wolfram (W) in Im-3m, cubic, interstitial Ar (Ar(i)) diffusion, under 1 bar of Ar, as if the solution stayed dilute and no compound formed by RPBE + harmonic transition-state theory on rescaled r²SCAN geometries and vibrations (remark: not checked against measurements; the small cell strains the interstitial, raising its energy; the small cell strains the saddle, raising its energy) => log10 of the permeability in atoms/(m s) (100 °C) -195.2, log10 of the permeability in atoms/(m s) (400 °C) -101.5, log10 of the permeability in atoms/(m s) (800 °C) -58.1
Ti in P63/mmc, Ar migration by the interstitial mechanism, in the fastest direction, within the (001) plane, under 1 bar of Ar, as if the solution stayed dilute and no compound formed by RPBE + harmonic transition-state theory on rescaled r²SCAN geometries and vibrations (remark: not checked against measurements) => log10 of the permeability in atoms/(m s) (100 °C) -83.9, log10 of the permeability in atoms/(m s) (400 °C) -39.3, log10 of the permeability in atoms/(m s) (800 °C) -18.6
Ti2AlN in P63/mmc, C migration by the interstitial mechanism, at rest C takes a site of N and pushes that atom out, in the fastest direction, within the (001) plane, under 1 bar each of CH4 and H2, as if the solution stayed dilute and no compound formed by r²SCAN+rVV10 + harmonic transition-state theory on rescaled r²SCAN geometries and vibrations (remark: not checked against measurements; the lowest interstitial has a host atom off its site, which may take a high barrier to reach; in the undisturbed crystal it would dissolve less, bind to vacancies more strongly and perhaps move faster; reaching this path from the most stable site may cost more) => log10 of the permeability in atoms/(m s) (100 °C) -13.3, log10 of the permeability in atoms/(m s) (400 °C) 4.9
pentatitanium trisilicide (Ti5Si3) in P63/mcm, hexagonal, interstitial S (S(i)) diffusion, in the fastest direction, along [001], under 1 bar each of H2S and H2, as if the solution stayed dilute and no compound formed by r²SCAN+rVV10 + harmonic transition-state theory on rescaled r²SCAN geometries and vibrations (remark: not checked against measurements; a lower path may have been missed; beyond the dilute limit, so only a formal value) => log10 of the permeability in atoms/(m s) (100 °C) 15.5, log10 of the permeability in atoms/(m s) (400 °C) 17.0, log10 of the permeability in atoms/(m s) (800 °C) 17.8
HfB2 in P6/mmm, Cl migration by the interstitial mechanism, in the fastest direction, along [001], under 1 bar of Cl2, as if the solution stayed dilute and no compound formed by r²SCAN + harmonic transition-state theory (remark: not checked against measurements) => log10 of the permeability in atoms/(m s) (100 °C) -164.1, log10 of the permeability in atoms/(m s) (400 °C) -83.0, log10 of the permeability in atoms/(m s) (800 °C) -45.4
tantalum monocarbide (TaC) in Fm-3m, cubic, interstitial I (I(i)) diffusion, at rest I takes a site of C and pushes that atom out, under 1 bar each of HI and H2, as if the solution stayed dilute and no compound formed by r²SCAN + harmonic transition-state theory (remark: not checked against measurements; the small cell strains the interstitial, raising its energy; the small cell strains the saddle, raising its energy; a lower path may have been missed) => log10 of the permeability in atoms/(m s) (100 °C) -248.6, log10 of the permeability in atoms/(m s) (400 °C) -130.3, log10 of the permeability in atoms/(m s) (800 °C) -75.4
tungsten monocarbide (WC) in P-6m2, hexagonal, interstitial Ar (Ar(i)) diffusion, at rest Ar takes a site of C and pushes that atom out, in the fastest direction, nearly isotropic, under 1 bar of Ar, as if the solution stayed dilute and no compound formed by PBEsol + harmonic transition-state theory on rescaled r²SCAN geometries and vibrations (remark: not checked against measurements; the small cell strains the interstitial, raising its energy; the small cell strains the saddle, raising its energy) => log10 of the permeability in atoms/(m s) (100 °C) -237.9, log10 of the permeability in atoms/(m s) (400 °C) -125.0, log10 of the permeability in atoms/(m s) (800 °C) -72.6
molybdenum hemicarbide (Mo2C) in Pbcn, orthorhombic, interstitial S (S(i)) diffusion, at rest S takes a site of C and pushes that atom out, in the fastest direction, along [001], under 1 bar each of H2S and H2, as if the solution stayed dilute and no compound formed by PBEsol + harmonic transition-state theory on rescaled r²SCAN geometries and vibrations (remark: not checked against measurements; the lowest interstitial has a host atom off its site, which may take a high barrier to reach; in the undisturbed crystal it would dissolve less, bind to vacancies more strongly and perhaps move faster; one saddle of the network is mostly a move of host atoms, with an assumed prefactor; reaching this path from the most stable site may cost more) => log10 of the permeability in atoms/(m s) (100 °C) -37.6, log10 of the permeability in atoms/(m s) (400 °C) -12.2, log10 of the permeability in atoms/(m s) (800 °C) -0.3
TiSi in Pnma, S migration by the interstitial mechanism, in the fastest direction, along [010], under 1 bar of S2, as if the solution stayed dilute and no compound formed by r²SCAN + harmonic transition-state theory (remark: not checked against measurements) => log10 of the permeability in atoms/(m s) (100 °C) -36.0, log10 of the permeability in atoms/(m s) (400 °C) -12.3, log10 of the permeability in atoms/(m s) (800 °C) -1.3
tantalum heminitride (Ta2N) in P-31m, trigonal, interstitial He (He(i)) diffusion, in the fastest direction, within the (001) plane, under 1 bar of He, as if the solution stayed dilute and no compound formed by r²SCAN+rVV10 + harmonic transition-state theory on rescaled r²SCAN geometries and vibrations (remark: not checked against measurements; reaching this path from the most stable site may cost more) => log10 of the permeability in atoms/(m s) (100 °C) -52.2, log10 of the permeability in atoms/(m s) (400 °C) -21.8, log10 of the permeability in atoms/(m s) (800 °C) -7.7
platinum (Pt) in Fm-3m, cubic, interstitial P (P(i)) diffusion, under 1 bar each of PH3 and H2, as if the solution stayed dilute and no compound formed by RPBE + harmonic transition-state theory on rescaled r²SCAN geometries and vibrations (remark: not checked against measurements; run without spin, though r2SCAN would give the crystal moments; the small cell strains the saddle, raising its energy; beyond the dilute limit, so only a formal value) => log10 of the permeability in atoms/(m s) (800 °C) 15.9
CoSi in P213, H migration by the interstitial mechanism, no tunneling, under 1 bar of H2, as if the solution stayed dilute and no compound formed by RPBE + harmonic transition-state theory on rescaled r²SCAN geometries and vibrations (remark: not checked against measurements; one hop wasn't confirmed by a DFT saddle, so a barrier may be higher) => log10 of the permeability in atoms/(m s) (100 °C) -5.8, log10 of the permeability in atoms/(m s) (400 °C) 5.4, log10 of the permeability in atoms/(m s) (800 °C) 10.6
nickel monosilicide (NiSi) in Pnma, orthorhombic, interstitial O (O(i)) diffusion, in the fastest direction, along [010], under 1 bar of O2, as if the solution stayed dilute and no compound formed by RPBE + harmonic transition-state theory on rescaled r²SCAN geometries and vibrations (remark: not checked against measurements) => log10 of the permeability in atoms/(m s) (100 °C) 6.6, log10 of the permeability in atoms/(m s) (400 °C) 11.5, log10 of the permeability in atoms/(m s) (800 °C) 13.7
platinum dialuminide (PtAl2) in Fm-3m, cubic, interstitial Br (Br(i)) diffusion, at rest Br takes a site of Pt and pushes that atom out, under 1 bar each of HBr and H2, as if the solution stayed dilute and no compound formed by r²SCAN + harmonic transition-state theory (remark: not checked against measurements; the lowest interstitial has a host atom off its site, which may take a high barrier to reach; in the undisturbed crystal it would dissolve less, bind to vacancies much more strongly and perhaps move faster; one saddle of the network is mostly a move of host atoms, with an assumed prefactor; reaching this path from the most stable site may cost more) => log10 of the permeability in atoms/(m s) (100 °C) -40.9, log10 of the permeability in atoms/(m s) (400 °C) -14.6, log10 of the permeability in atoms/(m s) (800 °C) -2.3
divanadium nitride (V2N) in P-31m, trigonal, interstitial F (F(i)) diffusion, in the fastest direction, within the (001) plane, under 1 bar of F2, as if the solution stayed dilute and no compound formed by RPBE + harmonic transition-state theory on rescaled r²SCAN geometries and vibrations (remark: not checked against measurements; reaching this path from the most stable site may cost more) => log10 of the permeability in atoms/(m s) (100 °C) 8.6, log10 of the permeability in atoms/(m s) (400 °C) 12.5, log10 of the permeability in atoms/(m s) (800 °C) 14.4
NiSi2 in Fm-3m, F migration by the interstitial mechanism, under 1 bar of F2, as if the solution stayed dilute and no compound formed by r²SCAN + harmonic transition-state theory (remark: not checked against measurements) => log10 of the permeability in atoms/(m s) (400 °C) 13.5, log10 of the permeability in atoms/(m s) (800 °C) 15.4